Computed values

We ran rev-vdW-DF2//r2SCAN+rVV10 on the reaction O-Sb(OEt)2* + O → O-Sb(OEt)(OCHMe)* + OH (hydrogen abstraction by a radical; following O-H* + Sb(OEt)3 → O-Sb(OEt)2* + EtOH; the grafted Sb is bonded to one O of the surface) on silanol-terminated SiO2(101) in the α-cristobalite structure, αOH = 4.9 OH/nm² (single silanols only) (periodic surface cell, 1.63 nm²) (remark: not checked against measurements) and found that its net reaction energy including product desorption, from separated reactants to separated products is -0.56 eV.
We ran PBEsol on polar Pca2₁ Hf0.75Zr0.25O2 containing Gd on 6.25% of cation sites together with compensating O-site vacancies on 1.56% of O sites (σ = 0, single SQS configuration, Hf23Zr7Gd2O63) and found that its tr(ε^S)/3 (static, relative) is 23.4, its εa at fixed strain (static, long axis) is 20.5, its clamped static relative permittivity along b is 25.1 and its static dielectric constant along the polar c axis at fixed strain is 24.4.
When P at the Se position in 2H-WSe2 (2H polytype, at the measured lattice, charge -1, C3v symmetry, atom: the defect's P, with 3 W as neighbours) is calculated with r²SCAN, the single-atom spring constant k_max along the stiffest direction with all other atoms clamped is 15.4 eV/Å², the middle eigenvalue of the on-site force-constant matrix with all other atoms held fixed is 12.3 eV/Å² and the on-site IFC (softest axis, other atoms fixed) is 12.0 eV/Å².
When an ordered monolayer of the amine C4H11N (R-NH2 → RNH2*, R = butyl) on clean β-Mo2N-structure W2N(001), tetragonal phase (1-molecule cell, 5.46 molecules/nm²) is calculated with r2SCAN+rVV10 on rev-vdW-DF2 geometries (remark: this kind of calculation missed its lab check; such changes were mostly too negative), the change in work function after coating (Δφ) is -2.49 eV.
When an O atom (bonded to 2 In and 1 Ga; 3.73 Å from the defect) at interstitial H (charge -1; as H on metal; nearest metals Zn at 1.7 Å, In at 1.9 Å, In at 2.7 Å, In at 3.3 Å and Ga at 3.3 Å) in amorphous In-Ga-Zn oxide (In:Ga:Zn = 5:1:3) is calculated with r²SCAN (remark: such values missed their lab check; a learned potential made the glass; usually not the lowest form at this charge), the electric quadrupole coupling constant C_Q of the O-17 nucleus is 5.36 MHz and the EFG asymmetry parameter η is 0.54.
When a bilayer of boron phosphide on WSSe (S-W-Se from the bottom) in AbA Ab stacking (stacking written from the bottom layer up, anion sites capitalized, lattice mismatch fully accommodated by strain) is calculated with optB86b-vdW (remark: not checked against measurements; sensitive to the choice of valence shells), the total energy relative to AbA Bc stacking is 48.84 meV per unit cell and the interlayer spacing d (between the facing atomic planes) is 3.708 Å.
We ran HSE06 on P at the Zn position in cubic MgZn7Se8 (No. 216) (ordered alloy, 24g Wyckoff site, 4-fold Se coordination, average bond length 2.46 Å) (remark: a charge may not be stable; the host's gap may be too narrow) and found that its charge-state transition level (+3/+2) referenced to the VBM is 0.33 eV, its charge-state transition level (+3/+2) under the CBM is 2.17 eV, its charge-state transition level (+2/+1) referenced to the VBM is 0.44 eV and its charge-state transition level (+2/+1) under the CBM is 2.05 eV.
We ran r2SCAN+rVV10 on the etch step (*As)2(*AsF)GaF → the surface without it + GaF(g) (GaF leaving; once the site has reacted with 1 F2) on clean GaAs(110) surface (supercell cross-section 1.35 nm²) (remark: a structure isn't fully relaxed; it's only for a move to another site; the saddle may be that of another motion) and found that its zero-point contribution to the activation barrier is -0.05 eV.
We ran optB86b-vdW on a bilayer of SnSSe (Se-Sn-S from the bottom) on SnSe2 in AbC AcB stacking (sites lettered from the bottom, anions in capitals, strained to a common lattice) (remark: not checked against measurements) and found that its out-of-plane potential difference (top minus bottom, in vacuum) is -313.3 mV, its frequency of the shearing vibration between rigid layers is 19.1 1/cm and its wavenumber of the rigid-layer breathing mode is 28.5 1/cm.
We ran r²SCAN on an O atom (bonded to 2 In and 2 Ga; to 1 In and 2 Ga without the defect; 3.99 Å from the defect) at an O vacancy (charge +2; the missing O was bonded to 2 In, 1 Ga and 1 Zn; nearest metals In at 2.0 Å, Zn at 2.0 Å, In at 2.4 Å, Ga at 2.6 Å and Ga at 3.6 Å) in amorphous In-Ga-Zn oxide (In:Ga:Zn = 2:3:1) (remark: such values missed their lab check; a learned potential made the glass) and found that its electric quadrupole coupling constant C_Q of the O-17 nucleus is 3.19 MHz and its EFG asymmetry parameter η is 0.80.
We ran HISS on a Ge dangling bond (backed by two Si and one Ge) with N in place of the Ge near the interface of SiO2 on relaxed Si0.25Ge0.75(001) (0.9 Å into the Si0.25Ge0.75 from interface 1) (remark: one site in one model; a metastable level in HSE06; the same calculation in HSE06 missed its lab check) and found that its Et − Ev (0/-1), Si0.25Ge0.75 is 1.03 eV and its Et − Ev (-1/-2), Si0.25Ge0.75 is 1.05 eV.
When atomic H adsorbed on Al-terminated θ-CuAl2(001) precovered with 2.2 dmap per nm² (1.83 nm² cell, dmap: 1-dimethylamino-2-propoxide) is calculated with r2SCAN+rVV10//rev-vdW-DF2 (remark: the same calculation in rev-vdW-DF2 missed its lab check on clean surfaces; the surface itself rearranges), the formation energy relative to H2(g) is -0.30 eV.